Computed values

| crystal | case | functional | remark | result |
|---|---|---|---|---|
| H-covered Si(001)-2×1 with rebonded SB steps | reaction Si3H8(g) + H* → Si2H5* + SiH4(g) (exchange with a surface group; the molecule's Si atom gives one of its own H atoms to the leaving group, and takes the surface's) at a surface Si atom that is rebonded to a step, 4.73 nm² cell | r2SCAN+rVV10 | - | νi(TS), lower bound 102 cm^-1 |
| SiO2(101) surface in the α-cristobalite phase with a silanol number of 4.9 OH/nm² (single silanols) | etch step (*O)3SiBr + HF(g) → (*O)3SiF + HBr(g) (HF replacing Br), 1.63 nm² cell | r2SCAN+rVV10 | so low a frequency is only rough | lower bound on the wavenumber of the unstable (imaginary) mode at the TS 189 cm^-1 |
| hydrogen-covered silicon (001)-2×1 surface with a single subsurface germanium atom immediately under the reacting site | reaction Si3H8(g) + H* → SiH3* + Si2H6(g) (exchange with a surface group; the molecule's Si atom gives one of its own H atoms to the leaving group, and takes the surface's) at a surface Si atom, 2.36 nm² cell | r2SCAN+rVV10 | - | νi(TS), lower bound 43 cm^-1 |
| amorphous Si3N4 with surface densities of 4.3 NH2 and 4.3 NH per nm² | reaction NH2* + Hthd → thd* + NH3 (Hthd = 2,2,6,6-tetramethyl-3,5-heptanedione (enol)), 2.33 nm² cell | r2SCAN+rVV10 | one patch of a glass that a learned potential made; the slab has a lower form | lower bound on the imaginary frequency along the reaction coordinate at the transition state 137 cm^-1; ZPE correction to ETS (reference: separated reactants) 0.05 eV |